DFT results

beta-Ga2O3 (C2/m), interstitial N, net spin 1 μB at charge +4 and 0 μB at charge +3 by DD-r²SCAN (remark: the same atoms are lower as another defect; such barriers missed their lab check, and real ones can be far lower) → classical e⁻ capture barrier (CCD curve crossing, q_initial = +4) 0.80 eV, Marcus activation energy for electron capture by the defect in charge state +4 0.70 eV
monoclinic HfO2 (P21/c), interstitial Hf, net spin 0 μB at charge +2 and 1 μB at charge +1 by HISS (remark: a lower electronic state was found; such barriers missed their lab check, and real ones can be far lower) → classical e⁻ capture barrier (CCD curve crossing, q_initial = +2) 0.21 eV, Marcus activation energy for electron capture by the defect in charge state +2 0.18 eV
4H-SiC, beryllium–hydrogen defect pair (Be_Si–Hᵢ), Si site with quasi-cubic stacking, spin magnetic moments of 1 μB in the 0 charge state and 0 μB in the -1 charge state, with the -1 state in a metastable atomic configuration by HSE06 (remark: from an extrapolated curve; such barriers missed their lab check, and real ones can be far lower) → classical hole capture barrier at charge -1 from the configuration coordinate diagram 0.00 eV, activation barrier for capture of a hole at charge -1, Marcus model 0.00 eV
diamond cubic Si (Fd-3m), Cu on Si's site, net spin 1 μB at charge 0 and 0 μB at charge -1 by HSE06 (remark: the spin is unsure; a lower electronic state was found; the carrier changes its orbital on the way; from an extrapolated curve; such barriers missed their lab check, and real ones can be far lower) → classical e⁻ capture barrier (CCD curve crossing, q_initial = 0) 0.32 eV, classical hole capture barrier at charge -1 from the configuration coordinate diagram 0.34 eV
baddeleyite (ZrO₂), zirconium-site osmium (Os_Zr), spin-polarized, total moment 2 μB at charge state +2 and 3 μB at charge state +1 by HISS (remark: a lower electronic state was found; the carrier changes its orbital on the way; the host also self-traps holes; from an extrapolated curve; such barriers missed their lab check, and real ones can be far lower) → classical hole capture barrier at charge +1 from the configuration coordinate diagram 0.00 eV
beta-Si₃N₄, vacancy–vacancy defect pair (V_N–V_Si), at the N site with 3 Si neighbors (average distance 1.73 Å), spin moment 1 μB in the -2 charge state and 0 μB in the -3 charge state by HISS (remark: one charge is never the lowest (negative U); from an extrapolated curve; such barriers missed their lab check, and real ones can be far lower) → classical hole capture barrier at charge -3 from the configuration coordinate diagram 1.31 eV
HfZrO₄ (Pc), hafnium-site platinum (Pt_Hf), spin-polarized, total moment 0 μB at charge state -2 and 1 μB at charge state -3, not the lowest-energy structure but a metastable one at charge state -3 by r²SCAN (remark: one charge is never the lowest (negative U); the host also self-traps holes; such barriers missed their lab check, and real ones can be far lower) → classical hole capture barrier at charge -3 from the configuration coordinate diagram 1.55 eV
α-quartz SiO₂, silicon-site zinc (Zn_Si), spin-polarized, total moment 1 μB at charge state -1 and 0 μB at charge state -2 by HISS (remark: the carrier changes its orbital on the way; such barriers missed their lab check, and real ones can be far lower) → classical e⁻ capture barrier (CCD curve crossing, q_initial = -1) 1.71 eV, Marcus activation energy for electron capture by the defect in charge state -1 2.32 eV, activation barrier for capture of a hole at charge -2, Marcus model 0.99 eV
InGaZnO4 (P2/m), Mn on Ga's site, with its cations ordered, net spin 3 μB at charge +1 and 4 μB at charge 0 by r²SCAN (remark: such barriers missed their lab check, and real ones can be far lower) → classical e⁻ capture barrier (CCD curve crossing, q_initial = +1) 0.00 eV
wurtzite AlN (P6₃mc), aluminum-site germanium (Ge_Al), spin-polarized, total moment 0 μB at charge state +1 and 1 μB at charge state 0 by r²SCAN (remark: one charge is never the lowest (negative U); such barriers missed their lab check, and real ones can be far lower) → classical hole capture barrier at charge 0 from the configuration coordinate diagram 2.10 eV
wurtzite GaN (P6₃mc), gallium-site lithium (Li_Ga), spin-polarized, total moment 1 μB at charge state -1 and 0 μB at charge state -2 by DD-r²SCAN (remark: the carrier changes its orbital on the way; such barriers missed their lab check, and real ones can be far lower) → classical e⁻ capture barrier (CCD curve crossing, q_initial = -1) 0.59 eV, Marcus activation energy for electron capture by the defect in charge state -1 0.74 eV, activation barrier for capture of a hole at charge -2, Marcus model 0.17 eV